Ba2CoN2 (C2/m), (010) surface, 5.6 Å film by vdW-DF-cx (remark: doubtful: it includes the strain energy of another functional's geometry) => E$_{surf}$ 0.84 J/m^2
Hf-Ti-In compound Hf$_3$TiIn (Cmcm), (001) surface plane, 8.7 Å film by HSE => calculated band gap 0.00 eV
Cs$_2$KRbTe$_6$ (cesium potassium rubidium telluride) (Cm) by HSE => average distance between Rb and its 8 nearest neighbours 3.856 Å, average distance between K and its 8 nearest neighbours 3.840 Å
MgZn$_5$Se$_4$Te$_2$ (P31m), (10-10) surface plane, 12.4 Å film by r²SCAN => electron affinity χ 3.43 eV